Calculated properties

zinc-blende magnesium selenide (space group F-43m, no. 216) by PBEsol -> a 5.936 angstrom, mass density 3.279 g/cc, nearest-neighbor distance averaged over all atoms 2.570 angstrom, closest atom–atom distance 2.570 angstrom [lab value: MgSe (rock salt, Fm-3m): density 4.21 g/cm³]
In2SeS (space group P3m1, no. 156) by PBE+D3(BJ) -> a 3.959 angstrom, c-axis lattice parameter 16.32 angstrom, mass density 5.106 g/cc, nearest-neighbor distance averaged over all atoms 2.598 angstrom, mean layer spacing 8.162 angstrom
TaNbN2 (space group Pmm2), P substituting for N (next to 4 Nb and 2 Ta), 1 in 16 by PBEsol -> a 2.891 angstrom, b lattice parameter 2.962 angstrom, c-axis lattice parameter 5.122 angstrom, average distance from the impurity site to the 6 nearest atoms 2.339 angstrom, relative change in volume per atom 2.937 %
PdNiSi2 (space group Pmm2, no. 25) by r2SCAN (remark: doubtful) -> a 3.219 angstrom, b lattice parameter 3.263 angstrom
Ga2AlAs3 (space group Cm, no. 8), under -1.6% of biaxial strain in the (10-10) plane ({211} on the underlying cubic axes) by PBE -> a 7.094 angstrom, b lattice parameter 4.006 angstrom, c-axis lattice parameter 9.808 angstrom
GeSi2O6 (space group C2) by PBE -> a 8.802 angstrom, b lattice parameter 5.000 angstrom, c-axis lattice parameter 5.586 angstrom, mass density 3.037 g/cc, nearest-neighbor distance averaged over all atoms 1.656 angstrom, average distance d_avg from Ge to the 4 nearest atoms 1.768 angstrom
cubic perovskite cesium cadmium fluoride (space group Pm-3m, no. 221) by PBE -> a 4.559 angstrom [lab value: a = 4.465 Å (cubic perovskite)]
MoAlB MAB phase (space group Cmcm), Cd substituting for Al, 1 in 10 by PBEsol -> a 3.187 angstrom, b lattice parameter 14.18 angstrom, c-axis lattice parameter 3.097 angstrom, mean dopant–nearest-neighbour distance 2.475 angstrom, relative change in volume per atom 1.567 %